Calculated properties

GGA-PBEsol run on InSnSb in P63mc finished: DOS near E_F (about ±0.2 eV) = 0.395 states/eV per atom